| Formula | Symmetry | Method | Result |
|---|---|---|---|
| Cs₂PtF₆ | P3̄m1, No. 164 | DFT-r2SCAN | pressure derivative of the band gap 4.8 meV/GPa; computed band gap volume deformation potential -0.12 eV; computed direct band gap deformation potential ∂Eg,dir/∂ln V -0.19 eV; bulk modulus 24.1 GPa |
| BaBiCuTe₃ | P2₁/m, No. 11 | r2SCAN+rVV10 | pressure derivative of the band gap 49.9 meV/GPa; computed band gap volume deformation potential -1.76 eV; computed direct band gap deformation potential ∂Eg,dir/∂ln V -1.96 eV; bulk modulus 35.2 GPa |
| Mg₃₀NiCoO₃₂ | P4/mmm, No. 123 | r2SCAN+U | pressure derivative of the band gap -5.4 meV/GPa; computed band gap volume deformation potential 0.91 eV; logarithmic volume derivative of the magnetic moment -0.01; bulk modulus 169 GPa |
| TeS₂ | R3̄m, No. 166 | r2SCAN+rVV10 | pressure derivative of the band gap -31.1 meV/GPa; computed band gap volume deformation potential 0.82 eV; computed direct band gap deformation potential ∂Eg,dir/∂ln V 3.37 eV; bulk modulus 26.5 GPa |